Calculated properties

With LDA, we obtain for rhombohedral Li$_{2}$Zn$_{2}$AlSb in R3m, no. 160 (+2% uniaxial strain along [0001], other dimensions held) an average distance from each atom to its closest neighbor of 2.623 Å, a shortest Li–neighbor distance in the first coordination shell of 2.687 Å and a first-shell Li bond distance (max.) of 3.295 Å. With PBEsol, we obtain for tetragonal Mn$_{3}$Co$_{3}$Sn$_{2}$ in P$\bar{4}$m2, no. 115 (-2.4% biaxial strain in the (001) plane, other dimensions held) an average distance from each atom to its closest neighbor of 2.571 Å, a shortest Sn–neighbor distance in the first coordination shell of 2.570 Å and a first-shell Sn bond distance (max.) of 2.668 Å. Calculations on tetragonal NbNiAl$_{2}$ in I$\bar{4}$m2, no. 119 (+3% shear strain between [110] and [001]) with PBEsol yield an average distance from each atom to its closest neighbor of 2.661 Å, a shortest Ni–neighbor distance in the first coordination shell of 2.663 Å and a first-shell Ni bond distance (max.) of 2.805 Å. With PBE, we obtain for a nanosheet of Sb$_{2}$SeTe$_{2}$ (+1% uniaxial strain along a shortest lattice vector) an average distance from each atom to its closest neighbor of 3.007 Å, a height difference Δz between the highest and lowest atoms of 7.069 Å, a shortest Te–neighbor distance in the first coordination shell of 3.000 Å, a first-shell Te bond distance (max.) of 3.007 Å and an in-plane lateral strain of -0.217 %. With PBE, we obtain for wurtzite boron phosphide (+3% uniaxial strain along [11-20], other dimensions held) an average distance from each atom to its closest neighbor of 1.970 Å, a shortest B–neighbor distance in the first coordination shell of 1.970 Å and a first-shell B bond distance (max.) of 1.996 Å. Calculations on GeO2 in C2 with PBEsol (remark: doubtful) yield an average distance from each atom to its closest neighbor of 1.766 Å and a mean bond length between the Ge site and its 4 nearest neighbours of 1.771 Å. With PBE, we obtain for cubic cobalt aluminide (CoAl) in Pm$\bar{3}$m, no. 221 (on the lattice of IrAl) an average distance from each atom to its closest neighbor of 2.612 Å and a mean bond length between the Co site and its 8 nearest neighbours of 2.612 Å. Calculations on orthorhombic ScZrVMn in Pmmm, no. 47 (+4.5% shear strain between [100] and [010]) with PBEsol (remark: not the ground state) yield an average distance from each atom to its closest neighbor of 2.712 Å, a shortest Mn–neighbor distance in the first coordination shell of 2.712 Å and a first-shell Mn bond distance (max.) of 2.831 Å. Calculations on a nanosheet of MoReSe$_{4}$ (-1% biaxial strain in its plane) with LDA yield an average distance from each atom to its closest neighbor of 2.482 Å, a height difference Δz between the highest and lowest atoms of 3.597 Å, a shortest Se–neighbor distance in the first coordination shell of 2.465 Å and a first-shell Se bond distance (max.) of 2.548 Å. Calculations on tetragonal ordered Ge$_{0.25}$Sn$_{0.75}$O in P4mm, no. 99 (on the lattice of CdSn3O4) with rev-vdW-DF2 yield an average distance from each atom to its closest neighbor of 2.230 Å and a mean bond length between the Ge site and its 4 nearest neighbours of 2.168 Å. With PBE, we obtain for cubic PdCd$_{3}$ in Pm$\bar{3}$m, no. 221 (remark: doubtful) an average distance from each atom to its closest neighbor of 3.013 Å, a lattice parameter along the a axis of 4.262 Å and a mean bond length between the Cd site and its 12 nearest neighbours of 3.013 Å. Calculations on monoclinic MnFe$_{5}$Co in Cm, no. 8 (+1.5% biaxial strain in the (100) plane, other dimensions held) with PBE yield an average distance from each atom to its closest neighbor of 2.451 Å, a shortest Co–neighbor distance in the first coordination shell of 2.441 Å and a first-shell Co bond distance (max.) of 2.492 Å. Calculations on Mo2WN3 in P-6m2 (on the lattice of Mo2CrN3) with PBEsol yield an average distance from each atom to its closest neighbor of 2.103 Å and a mean bond length between the W site and its 6 nearest neighbours of 2.099 Å. With PBE, we obtain for trigonal Ga$_{3}$PSb$_{2}$ in P3m1, no. 156 (on the lattice of Ga3AsSb2) an average distance from each atom to its closest neighbor of 2.565 Å and a mean bond length between the P site and its 4 nearest neighbours of 2.535 Å. With PBE, we obtain for orthorhombic rubidium hydroxide (RbOH) in Cmcm, no. 63 (+2% biaxial strain in the (001) plane, other dimensions held) an average distance from each atom to its closest neighbor of 1.571 Å, a shortest Rb–neighbor distance in the first coordination shell of 2.764 Å and a first-shell Rb bond distance (max.) of 3.386 Å. Calculations on tetragonal ordered K$_{0.5}$Na$_{1.5}$Ga$_{3}$ in I4mm, no. 107 (+3% biaxial strain in the (001) plane, other dimensions held) with LDA yield an average distance from each atom to its closest neighbor of 2.778 Å, a shortest Ga–neighbor distance in the first coordination shell of 2.465 Å and a first-shell Ga bond distance (max.) of 3.324 Å.